## RbBaNbSe4 (space group P21/m)
DFT (PBE) results
ΔE_f: -1.3 eV/atom

## LiF (space group Cmc21)
hybrid DFT (HSE06) results
ΔE_f: -3.0 eV/atom
lab value: LiF (Fm-3m): formation enthalpy = -616 kJ/mol (298 K)